Simulation summary

HSE run on monoclinic K7RbH2Cl2Br4 in #8 finished: energy of mixing from K4HClBr2 and Rb4HClBr2 in the P2/m structure = 2.898 meV/atom
r²SCAN run on monoclinic K2Rb2HClBr2 in #10 finished: energy of mixing from K4HClBr2 and Rb4HClBr2 in the P2/m structure = 10.63 meV/atom